crystal; symmetry; method; result
Co2MnPaO6; P1; r2SCAN+U shifted to the HSE06 gap; "n(589 nm) at 33° from the b axis 2.16; RI at 589 nm (19° from the c axis) 2.31; index of refraction at 53° to the a-axis for a wavelength of 589 nm 2.35"
Sr4(BO3)2(O2); P-1; r2SCAN shifted to the HSE06 gap; "index of refraction at 8° to the a-axis for a wavelength of 589 nm 1.63; RI at 589 nm (20° from the c axis) 1.68; n(589 nm) at 52° from the b axis 1.72"
C10H10N2O; P-1; r2SCAN+rVV10 shifted to the HSE06 gap; "n(589 nm) at 27° from the b axis 1.55; index of refraction at 29° to the a-axis for a wavelength of 589 nm 1.89; RI at 589 nm (31° from the c axis) 2.28"
CaTi2O4; Pnma; r2SCAN+U shifted to the HSE06 gap; "refractive index along the a axis at 589 nm 2.20; refractive index along the b axis at 589 nm 2.25; index of refraction along c at a wavelength of 589 nm 2.34"
BaHfCl6; C2/c; r2SCAN+rVV10 shifted to the HSE06 gap; "RI at 589 nm (43° from the c axis) 1.84; refractive index along the b axis at 589 nm 1.84; index of refraction at 45° to the a-axis for a wavelength of 589 nm 1.87"
K2ZrBr2Cl4; C2/m; r2SCAN+rVV10 shifted to the HSE06 gap; "RI at 589 nm (11° from the c axis) 1.84; refractive index along the b axis at 589 nm 1.84; index of refraction at 46° to the a-axis for a wavelength of 589 nm 1.91"
CaAsS3; P2_1/c; r2SCAN shifted to the HSE06 gap; "refractive index along the b axis at 589 nm 2.50; index of refraction at 8° to the a-axis for a wavelength of 589 nm 2.52; refractive index (589 nm, nearly ⊥ ab plane) 2.57"
MnFeF5·2H2O; Imma; r2SCAN+U shifted to the HSE06 gap; "refractive index along the a axis at 589 nm 1.60; refractive index along the b axis at 589 nm 1.68; index of refraction along c at a wavelength of 589 nm 1.59"
CdHCl; P21/c; r2SCAN shifted to the HSE06 gap; "RI (λ = 589 nm, ⊥ ab plane) 1.98; refractive index along the a axis at 589 nm 2.06; refractive index along the b axis at 589 nm 2.33"
C3H10Br3HgN; P21/c; r2SCAN+rVV10 shifted to the HSE06 gap; "RI at 589 nm (42° from the c axis) 1.75; index of refraction at 40° to the a-axis for a wavelength of 589 nm 1.88; refractive index along the b axis at 589 nm 1.90"
C15H18N2O2; P1; r2SCAN+rVV10 shifted to the HSE06 gap; "n(589 nm) at 28° from the b axis 1.58; index of refraction at 26° to the a-axis for a wavelength of 589 nm 1.81; RI at 589 nm (48° from the c axis) 2.09"
Cs2CrPu3O12; R-3m; r2SCAN shifted to the HSE06 gap; "refractive index for 589 nm light polarised normal to the c axis 2.99; index of refraction along c at a wavelength of 589 nm 2.90"